crystal, case, method, remark, intrinsic-atomic-orbital (IAO) charge of In (ground state) [e]
amorphous SiO2 film on amorphous InGaZnO4, In atom (bonded to 5 O at 2.06 to 2.31 Å; 2.4 Å from the defect's centre; 4.5 Å into the amorphous InGaZnO4 from the interface) at C on O's site with added H (charge +7; 4.5 Å into the amorphous InGaZnO4 from the interface) in a stack, HSE06 hybrid DFT, one small model of the interface; includes a wider rearrangement of the stack; an unsure alignment; atoms move off their sites, 1.24